Calculated properties

Calculations on Mo3CrN4 (space group P-3m1) with RPBE yield a density of states within about 0.2 eV of the Fermi energy of 0.479 states/eV per atom.

With DFT-PBE, we obtain for the TaWN₂(100) surface (space group Imm2) (5.8 Å film) a density of states within about 0.2 eV of the Fermi energy of 0.639 states/eV per atom.